Calculated properties

* In-Ga-Zn oxide (amorphous, 1:4:1 metal atomic ratio), Ga atom (bonded to 4 O; 3.75 Å from the defect) at an O vacancy (charge +2; the missing O was bonded to 2 Ga and 1 Zn; nearest metals Ga at 2.3 Å, Zn at 2.4 Å, Ga at 2.6 Å, Ga at 3.5 Å and Ga at 3.6 Å): LAK on r2SCAN geometries (remark: such values missed their lab check; a learned potential made the glass) quadrupole coupling C_Q of ⁷¹Ga 11.3 MHz